{"compound": "amorphous SiO2 with 4.1 OH per nm²", "system": "reaction O-H* + Hf(OiPr)4 → O-Hf(OiPr)3* + iPrOH (Hf(OiPr)4 = tetraisopropoxohafnium) at a full inhibitor layer of (dimethylamino)trimethylsilane (bound by SiMe3(NMe2) + H* → SiC3H9* + C2H7N; 2.8 per nm²), less one molecule per cell,, 1.45 nm² cell", "method": "optB88-vdW//r²SCAN+rVV10", "remark": "not checked against measurements; from a constrained structure, not a true saddle; one patch of a glass that a learned potential made; the slab has a lower form", "transition-state energy (relative to the separated reactants) [eV]": -1.08, "shift of the transition-state energy by the inhibitor (inhibited less uninhibited surface, each at its best site) [eV]": 0.52}
{"compound": "bare W(110)", "system": "reaction HfCp(NMe2)3 → C11H22HfN3* + H* (by C-H scission; HfCp(NMe2)3 = (cyclopentadienyl)tris(dimethylamido)hafnium) at a full inhibitor layer of butylphosphonic acid (bound by BuPO3H2 → PC4H10O3* + ½ H2; 5.4 per nm²), 1.48 nm² cell", "method": "rev-vdW-DF2//r²SCAN+rVV10", "remark": "not checked against measurements; a surface atom is drawn up, over an unknown barrier; from a constrained structure, not a true saddle", "transition-state energy (relative to the separated reactants) [eV]": 9.70, "activation barrier (from the adsorbed state) [eV]": 10.31, "shift of the transition-state energy by the inhibitor (inhibited less uninhibited surface, each at its best site) [eV]": 12.37}
{"compound": "non-crystalline Si3N4 with 4.3 surface NH2 and 4.3 surface NH per square nanometer", "system": "reaction [CH3O3S]* + MoCl5 → Cl* + [CH3O3S]MoCl4 at a full inhibitor layer of methanesulfonic acid (bound by MeSO3H + NH2* → CH3SO3* + NH3; 3.4 per nm²), A = 1.16 nm² per cell", "method": "rev-vdW-DF2//r²SCAN+rVV10", "remark": "not checked against measurements; its edge-sharing tetrahedra may be unusually reactive; one patch of a glass that a learned potential made; the slab has a lower form", "transition-state energy (relative to the separated reactants) [eV]": 1.48, "activation barrier (from the adsorbed state) [eV]": 2.13, "reaction energy (from the separated reactants to the adsorbed products) [eV]": -0.28, "reaction energy (from the separated reactants to the separated products) [eV]": 0.55}
{"compound": "bare (0001) face of ruthenium", "system": "reaction Ru(acac)2(CO)2 → Ru(acac)2(CO)* + CO* (Ru(acac)2(CO)2 = bis(acetylacetonato)dicarbonylruthenium) at a full inhibitor layer of (dimethylamino)trimethylsilane (bound by SiMe3(NMe2) → SiC5H14N* + ½ H2; 1.9 per nm²), less one molecule per cell,, A = 1.57 nm² per cell", "method": "r²SCAN+rVV10", "remark": "not checked against measurements; from a constrained structure, not a true saddle; the inhibitors move aside, over an unknown barrier", "transition-state energy (relative to the separated reactants) [eV]": -3.07, "shift of the transition-state energy by the inhibitor (inhibited less uninhibited surface, each at its best site) [eV]": 0.75}